| compound | case | functional | remark | result |
|---|---|---|---|---|
| amorphous In-Zn oxide (In:Zn = 2:1) | In atom (neighbours O at 2.11, 2.14, 2.20, 2.21, 2.22 and 2.28 Å; nearest metal In at 3.17 Å), defect-free, quenched sample 2 | r²SCAN | not checked against measurements; a learned potential made the glass | initial-state In 1s binding-energy shift (relative to its element's mean in the defect-free film) 0.04 eV |
| 4H-silicon carbide | O–O defect pair (O_{C}–O_{C}), 4H polytype, +2 charge state, C site with 4 Si neighbors at 1.88–1.90 Å | r²SCAN | such values missed their lab check | initial-state C 1s binding-energy shift from the perfect crystal (one atom 3.6 Å from the defect's centre, the higher in value of 2 sorts there) 1.02 eV; initial-state C 1s binding-energy shift from the perfect crystal (one atom 3.7 Å from the defect's centre) 0.78 eV; initial-state C 1s binding-energy shift from the perfect crystal (one atom 4.3 Å from the defect's centre) 0.68 eV |